BaCuIn3 (space group I-4m2) by DFT (LDA) (remark: doubtful: it includes the strain energy of another functional's geometry) => formation energy from the elements -0.28 eV/atom
ZrV2Ru3 (space group P4/mmm) by OFR2 (remark: doubtful: it includes the strain energy of another functional's geometry) => formation energy from the elements -0.35 eV/atom
strontium metavanadate (space group C2/m) by GAM => formation energy from the elements -2.24 eV/atom
Pd3TeS3Se2 (space group Cm) by hybrid DFT (HSE06) => formation energy from the elements -0.24 eV/atom
SrRuIrSe6 (space group P312) by hybrid DFT (HSE06) => formation energy from the elements -0.56 eV/atom
Mo2TiTe6 (space group C2/m) by rev-vdW-DF2 => formation energy from the elements -0.30 eV/atom
VO3 (space group R-3m) by DFT (r2SCAN) => formation energy from the elements -1.76 eV/atom
K2SnGeBr6 (space group R3) by SCAN+rVV10 (remark: doubtful: it includes the strain energy of another functional's geometry) => formation energy from the elements -1.36 eV/atom
Cs2NaTaTe4 (space group I-42m) by DFT-PBEsol => formation energy from the elements -0.71 eV/atom
Mg2Zn2S3Te (space group P3m1) by r2SCAN+SOC (remark: doubtful: it includes the strain energy of another functional's geometry) => formation energy from the elements -1.09 eV/atom
LaCuGa2Al4 (space group P4/mmm) by PET-MAD-S 1.6 (machine-learned potential) => formation energy from the elements -0.44 eV/atom
Au3In (space group Pm-3m) by DFT-PBEsol => formation energy from the elements -0.11 eV/atom